Simulation summary

Task: estimate the rVV10 result for Pb3STeSe [#5].
Answer: calculated bandgap 0.25 eV

Q: What does DFT (PBEsol) give for monoclinic La$_{5}$NO$_{2}$Se$_{2}$S$_{2}$ [C2/m]?
A: The calculated bandgap is 1.33 eV.

Task: estimate the SOGGA result for a (110)-oriented film of Y$_{2}$CuGa (approx. thickness 7 Å, Al instead of the outermost Ga).
Answer: calculated bandgap 0.00 eV

Task: estimate the EV93 result for the (110) surface of tetragonal BaAu$_{2}$ [I4$_{1}$/amd] (d$_{slab}$ = 6.3 Å).
Answer: calculated bandgap 0.00 eV

Q: What does hybrid DFT (HSE06) give for the (11$\bar{2}$0) surface of rhombohedral PtAg$_{2}$Cu$_{3}$ [R3m] (d$_{slab}$ = 5.4 Å)?
A: The calculated bandgap is 0.00 eV.

Q: What does hybrid DFT (HSE06) give for monoclinic CaMgAuIn [C2/m]?
A: The calculated bandgap is 0.00 eV.

Task: estimate the DFT-LDA result for the (110) surface of Mg4NbRh5 [P4/mmm] (8.8 Å film).
Answer: calculated bandgap 0.00 eV

Task: estimate the HSEsol result for monoclinic ordered WSe$_{0.5}$Te$_{1.5}$ [Cm].
Answer: calculated bandgap 1.23 eV

Q: What does hybrid DFT (HSE06) give for monoclinic Al$_{2}$BNAs$_{2}$ [Cm]?
A: The calculated bandgap is 0.66 eV.

Q: What does rMS-RPBEl give for the (100) surface of tetragonal ZrBi [P4/nmm] (d$_{slab}$ = 11.9 Å)?
A: The calculated bandgap is 0.00 eV.

Q: What does hybrid DFT (HSE06) give for the (110) surface of Al2CO [I-42d] (9.4 Å film)?
A: The calculated bandgap is 2.18 eV.

Task: estimate the hybrid DFT (HSE06) result for triclinic ordered WTe$_{2.5}$Se$_{0.5}$ [P1].
Answer: calculated bandgap 0.00 eV

Q: What does hybrid DFT (HSE06) give for monoclinic LaRhSn$_{2}$ [P2$_{1}$/m]?
A: The calculated bandgap is 0.00 eV.

Task: estimate the r²SCAN+rVV10 result for the (110) surface of tetragonal MgSc$_{2}$Ni [P4/mmm] (d$_{slab}$ = 4.5 Å).
Answer: calculated bandgap 0.00 eV

Task: estimate the PBEsol+DMFT result for the (001) surface of Fe3Pt2 [I4/mmm] (9.2 Å film).
Answer: calculated bandgap 0.00 eV

Q: What does hybrid DFT (HSE06) give for the (001) surface of orthorhombic TlFeBr$_{3}$ [Pnma] (d$_{slab}$ = 22.6 Å)?
A: The calculated bandgap is 3.30 eV.

Q: What does hybrid DFT (HSE06) give for the (100) surface of tetragonal CoPtNi$_{2}$ [I4/mmm] (d$_{slab}$ = 5.4 Å)?
A: The calculated bandgap is 0.00 eV.

Task: estimate the HSE12s result for tetragonal LaPt$_{3}$Sb [I4mm].
Answer: calculated bandgap 0.00 eV

Q: What does DFT (r2SCAN) give for the (101) surface of Ti4NbGe3 [I4/mcm] (6.8 Å film)?
A: The calculated bandgap is 0.00 eV.

Q: What does hybrid DFT (HSE06) give for the (001) surface of tetragonal Au$_{5}$Sn$_{4}$ [I4/m] (d$_{slab}$ = 4.1 Å)?
A: The calculated bandgap is 0.00 eV.

Task: estimate the BLYP result for the (11-20) surface of NiSnSb2 [P3m1] (6.1 Å film).
Answer: calculated bandgap 0.00 eV

Task: estimate the BLYP result for a (10$\bar{1}$1)-oriented film of Ba$_{4}$Au$_{3}$ (film thickness ~9 Å).
Answer: calculated bandgap 0.00 eV

Q: What does SCAN+rVV10 give for CsAuClF2 [C2/m]?
A: The calculated bandgap is 1.69 eV.

Task: estimate the TM result for orthorhombic Sr$_{3}$MgIn [Cmcm].
Answer: calculated bandgap 0.00 eV